DFT results

Within r2SCAN+rVV10 with HSE06 band edges, Pnma Ca2Si(001) on Fm-3m MgSe(100) is found to have a band offset VBM(Ca$_2$Si) − VBM(MgSe) of 1.97 eV and a band offset CBM(Ca$_2$Si) − CBM(MgSe) of 0.11 eV. Cs$_2$O(0001) [R$\bar{3}$m] with a Ca$_2$ZnN$_2$(001) [I4/mmm] overlayer was studied in r2SCAN+rVV10, where its work per unit area to separate the interface into two free surfaces equals 0.26 J m⁻², its minimum interfacial distance equals 3.42 Å and its interface dipole potential equals 0.20 eV. Within HSE06+SOC, the InAlAs (In content 50%)/In$_{0.9375}$Al$_{0.0625}$As$_{0.125}$P$_{0.875}$ heterojunction on InP(001) is found to have a band offset CBM(In$_{0.9375}$Al$_{0.0625}$As$_{0.125}$P$_{0.875}$) − CBM(In$_{0.5}$Al$_{0.5}$As) of -0.201 eV, a band offset VBM(In$_{0.5}$Al$_{0.5}$As) − VBM(In$_{0.9375}$Al$_{0.0625}$As$_{0.125}$P$_{0.875}$) of 0.134 eV, a calculated E$_g$(In$_{0.5}$Al$_{0.5}$As) of 1.429 eV and a calculated E$_g$(In$_{0.9375}$Al$_{0.0625}$As$_{0.125}$P$_{0.875}$) of 1.362 eV. the interface between PtSn$_2$ and CdZnTe$_2$(001) was studied in r2SCAN with HSE06 band edges (remark: this method failed its lab check), where its n-type Schottky barrier equals 0.67 eV and its p-type Schottky barrier equals 0.81 eV. Within r2SCAN+rVV10, Y(0001) on ZnTiO3(10−14) (ilmenite structure) is found to have an interfacial distance of 1.15 Å. InAs(110) [F$\bar{4}$3m]/Dy$_2$O$_3$(110) [Ia$\bar{3}$] was studied in r2SCAN+rVV10 with HSE06 band edges (remark: 4f levels left out), where its band offset VBM(InAs) − VBM(Dy$_2$O$_3$) equals 2.41 eV and its band offset CBM(InAs) − CBM(Dy$_2$O$_3$) equals -2.80 eV. P6/mmm TaB2(0001) on P-4m2 Si3Ge(112) [diamond structure (110)] was studied in r2SCAN+rVV10, where its minimum interfacial distance equals 2.53 Å and its interface dipole potential equals 0.18 eV. Within r²SCAN, the TiSi$_3$/amorphous ZrO$_2$ interface (remark: a learned potential made the glass; this method failed a lab check: effective work function on HfO₂) is found to have an effective metal work function of 4.024 eV. Within r²SCAN, WSi$_2$(110)/Si(111) junction with Ni replacing W at the interface (sheet concentration of 1.95×10¹⁴ atoms/cm²) (remark: another sort of site lies lower; the contact is strongly strained; a lone dopant may differ; an idealized interface; this method failed its lab check) is found to have an energy of the interstitial configuration in the interior of silicon, measured from the primary interface site of 0.86 eV, an energy change on moving the impurity from the main interface site to the Si site in the first atomic layer of WSi$_2$ of -1.10 eV, an energy at the W site in the second atomic layer of WSi$_2$ relative to the main interface site of 0.00 eV and an energy at the W site in bulk WSi$_2$ relative to the main interface site of 1.15 eV. the crystalline Ta$_3$YN$_4$/amorphous Al$_2$O$_3$ interface, with 7 O/nm² at the interface was studied in r²SCAN (remark: a learned potential made the glass), where its metal work function after separation from the dielectric equals 4.179 eV. Within r2SCAN+rVV10 with HSE06 band edges, Aea2 Si2CN4(100) on Pm-3m Ca3SnO(110) is found to have a band offset VBM(Si$_2$CN$_4$) − VBM(Ca$_3$SnO) of -3.80 eV and a band offset CBM(Si$_2$CN$_4$) − CBM(Ca$_3$SnO) of 1.73 eV. amorphous Hf0.7Al0.3O1.85 on GaN was studied in r²SCAN (remark: a learned potential made the glass), where its insulator mass density ρ equals 7.587 g/cm³ and its ε$_∞$ of the gate dielectric equals 3.760.